First-principles data

NaPRb$_{2}$ (space group #194) | LDA (remark: doubtful) | m$_{h}$* (harmonic average over directions) 1.043 m_e
AlB$_{2}$InSb$_{4}$ (space group #121) | HSE (remark: doubtful: the gap is so narrow that the bands may be inverted) | m$_{h}$* (harmonic average over directions) 0.124 m_e
Cs$_{2}$O$_{8}$S$_{2}$Sr (space group #166) | LDA (remark: doubtful) | m$_{h}$* (harmonic average over directions) 7.888 m_e
BrCCa$_{2}$INP (space group #6) | GGA-PBEsol | m$_{h}$* (harmonic average over directions) 1.496 m_e
Al$_{2}$C$_{6}$Cl$_{10}$N$_{2}$S$_{4}$ (space group #2), external pressure of 1.5 GPa | rVV10 | m$_{h}$* (harmonic average over directions) 2.838 m_e
InAl2As3 (space group Imm2), -1% uniaxial strain along [001] | r²SCAN | m$_{h}$* (harmonic average over directions) 0.247 m_e | E(ε) − E(0) 0.530 meV/atom | tension-positive uniaxial stress -0.689 GPa
C$_{10}$H$_{24}$Cu$_{2}$N$_{4}$O$_{8}$ (space group #2), external pressure of 8 GPa | LDA (remark: not the ground state; doubtful: the gap is so narrow that the bands may be inverted) | m$_{h}$* (harmonic average over directions) 2.268 m_e
C5H5NO3S (space group P21/c), at 2 GPa | r²SCAN+rVV10 (remark: doubtful) | m$_{h}$* (harmonic average over directions) 7.473 m_e
cadmium titanium oxide (space group #140) | vdW-DF-C09 | m$_{h}$* (harmonic average over directions) 1.702 m_e
wolframite indium tantalate (space group #13), (010) biaxial strain, ε$_{∥}$ = +2%, ε$_{⊥}$ = 0 | r²SCAN (remark: doubtful) | m$_{h}$* (harmonic average over directions) 2.090 m_e
Ba$_{3}$OS$_{2}$ (space group #164), P3m1 site ordering, fraction of unlike pairs = 17% | LDA | m$_{h}$* (harmonic average over directions) 0.719 m_e
Tl2O (space group R-3m) | rev-vdW-DF2 | m$_{h}$* (harmonic average over directions) 0.177 m_e
Pb2Zn3STe4 (space group R3m) | MS2 | m$_{h}$* (harmonic average over directions) 0.323 m_e
C$_{5}$H$_{9}$NO$_{3}$S (space group #1) | optB86b-vdW | m$_{h}$* (harmonic average over directions) 3.343 m_e
C$_{14}$H$_{14}$N$_{4}$O$_{4}$ (space group #2), external pressure of 4 GPa | GLLB-SC (remark: doubtful) | m$_{h}$* (harmonic average over directions) 6.279 m_e
BeCd$_{3}$S$_{2}$Te$_{2}$ (space group #160) | r²SCAN | m$_{h}$* (harmonic average over directions) 0.315 m_e | VRH shear modulus G 18.37 GPa | Hill Young's modulus E$_{H}$ 49.35 GPa | C$_{11}$ 79.09 GPa | C$_{12}$ 36.27 GPa